formula & space group & method & remark & result \\
\hline
monoclinic Ba$_{3}$PaPu$_{2}$O$_{9}$ & C2/m, monoclinic & r2SCAN & - & effective mass of electrons 30.00 mₑ \\
orthorhombic BaY$_{2}$AgAu$_{2}$In$_{3}$ & Amm2, orthorhombic & r2SCAN & - & hyperbolic spectral bandwidth Δ(ħω) 0.00 eV; mean imaginary dielectric constant ε₂ due to interband transitions at wavelengths of 800 to 2500 nm 39 \\
Y2ZrInN & P4/mmm & r2SCAN & - & K$_{0}$ 103 GPa \\
monoclinic LiY$_{3}$Si$_{2}$O$_{8}$F$_{2}$ & C2/c, monoclinic & r²SCAN shifted to the HSE06 gap & - & refractive index n$_{b}$ at 589 nm 1.73; refractive index n at 63° from [100] (λ = 589 nm) 1.73; RI at 589 nm (21° from the c axis) 1.75 \\
triclinic C$_{12}$H$_{17}$NO$_{3}$ & P$\bar{1}$, triclinic & r²SCAN+rVV10 & - & mean atoms-in-molecules (AIM) basin volume for C 9.5 Å³; mean atoms-in-molecules (AIM) basin volume for H 6.5 Å³; mean atoms-in-molecules (AIM) basin volume for O 16.0 Å³; mean atoms-in-molecules (AIM) basin volume for N 8.6 Å³ \\
monoclinic Ba$_{2}$AgAu$_{2}$ & C2/m, monoclinic & r2SCAN & - & ε′(633 nm) -5.2; Im(ε) at 633 nm 12 \\
trigonal Ba$_{2}$YCu$_{2}$F$_{11}$ & P3$_{2}$, trigonal & r²SCAN+U & - & Cu–F nearest-neighbor distance 1.86 Å; Y–F nearest-neighbor distance 2.14 Å; Ba–F nearest-neighbor distance 2.60 Å \\
MgMnAu4 & P4/mmm & r2SCAN & - & average net Bader charge per Mg atom 1.65 e; average net Bader charge per Mn atom 1.05 e; average net Bader charge per Au atom -0.68 e \\
rhombohedral SrY$_{2}$Ir$_{9}$ & R$\bar{3}$m, rhombohedral & r2SCAN & - & mean atoms-in-molecules (AIM) basin volume for Sr 15.6 Å³; mean atoms-in-molecules (AIM) basin volume for Y 14.2 Å³; mean atoms-in-molecules (AIM) basin volume for Ir 18.9 Å³ \\
trigonal BaSrAu$_{2}$Sb$_{2}$ & P$\bar{3}$m1, trigonal & r²SCAN+rVV10 & metallic, and in good metals electrons carry most of the heat & B/G 1.69; longitudinal wave velocity 3.47 km s⁻¹; transverse speed of sound 2.00 km s⁻¹; average acoustic velocity 2.22 km s⁻¹; Debye temperature θ$_{D}$ 215 K; minimal lattice thermal conductivity (k$_{min}$) 0.44 W m-1 K-1 \\
monoclinic La$_{4}$N$_{2}$Te$_{2}$S & C2/m, monoclinic & r²SCAN+rVV10 & - & shear elastic modulus 30.7 GPa; Young modulus 78.2 GPa; ν 0.27; crystallographic density D$_{x}$ 6.08 g/cm3; modulus of hydrostatic compression 57.1 GPa; universal anisotropy 0.41 \\
monoclinic Rb$_{3}$VF$_{6}$ & C2/m, monoclinic & r²SCAN+U & - & local magnetic moment on V 1.55 μB \\
LaMgGa & Pnma & r2SCAN & - & Im ε$_{inter}$ at ħω = 3 eV 10; Im ε$_{inter}$ at ħω = 5 eV 7.0 \\
hexagonal ZrS$_{2}$ & P6$_{3}$/mmc, hexagonal & r²SCAN+rVV10 & - & average net Bader charge per Zr atom 2.19 e; average net Bader charge per S atom -1.10 e \\
orthorhombic La$_{2}$Co$_{2}$Cu & Immm, orthorhombic & r2SCAN & - & lanthanum 5d occupation number per atom 2.5; lanthanum 5d band centre (filled states only, Fermi level at zero) -2.11 eV; lanthanum 4f occupation number per atom 0.2; lanthanum 4f band centre (filled states only, Fermi level at zero) -1.56 eV; cobalt 3d occupation number per atom 7.8; cobalt 3d band centre (filled states only, Fermi level at zero) -1.98 eV \\
tetragonal CeMnGe & P4/nmm, tetragonal & r2SCAN & - & plasma energy 1.39 eV; root-mean-square Fermi velocity 2.26 ×10⁵ m/s; ρ$_{0λ}$ product 60.6 ×10⁻¹⁶ Ω m²; smallest principal plasma frequency 0.96 eV; maximum plasma energy ħω_p 1.57 eV; ρλ product along the best axis 48.9 ×10⁻¹⁶ Ω m² \\
triclinic C$_{22}$H$_{46}$N$_{6}$S$_{2}$ & P$\bar{1}$, triclinic & HSE06 & - & computed E$_{g}$ (direct) 5.20 eV; bandgap calculated with spin–orbit coupling (SOC) 5.18 eV \\
triclinic C$_{34}$H$_{30}$N$_{4}$O$_{2}$ & P$\bar{1}$, triclinic & r²SCAN with spin–orbit coupling & - & r2SCAN gap with SOC 3.63 eV \\
Fr2VI6 & R-3m & r²SCAN+U+rVV10 & - & EFG tensor eigenvalue V$_{zz}$ for Fr 0.67 ×10²¹ V/m²; asymmetry parameter of the electric field gradient at Fr 0.00; EFG tensor eigenvalue V$_{zz}$ for V 7.00 ×10²¹ V/m²; asymmetry parameter of the electric field gradient at V 0.00; absolute value of the nuclear quadrupole coupling constant of vanadium 8.80 MHz; highest nuclear quadrupole resonance frequency of vanadium 1.89 MHz \\
MoP4O12 & C2/c & r²SCAN+U & - & magnetic moment 0.00 Bohr magnetons per atom \\
monoclinic RbBiGeS$_{4}$ & P2$_{1}$/c, monoclinic & r²SCAN+rVV10 & - & mean atoms-in-molecules (AIM) basin volume for Rb 28.4 Å³; mean atoms-in-molecules (AIM) basin volume for Bi 22.0 Å³; mean atoms-in-molecules (AIM) basin volume for Ge 12.3 Å³; mean atoms-in-molecules (AIM) basin volume for S 31.4 Å³ \\
monoclinic Ca$_{2}$Ag$_{3}$AsO$_{6}$ & C2/m, monoclinic & r²SCAN with spin–orbit coupling & - & spin splitting of the valence band 0.00 meV; VB spin-splitting coefficient α 0.00 eV Å; conduction-band spin splitting 0.00 meV; conduction-band spin-splitting coefficient α 0.00 eV Å \\
tetragonal Ta$_{2}$Se$_{8}$I & I422, tetragonal & r²SCAN+rVV10 & - & average net Bader charge per Ta atom 1.73 e; average net Bader charge per Se atom -0.39 e; average net Bader charge per I atom -0.34 e \\
tetragonal FeRh$_{4}$Zn$_{2}$Si & P4/mmm, tetragonal & r2SCAN & - & reflectivity for light of wavelength 450 nm 56 %; reflectivity for light of wavelength 550 nm 54 %; reflectivity for light of wavelength 633 nm 53 %; reflectivity for light of wavelength 650 nm 53 % \\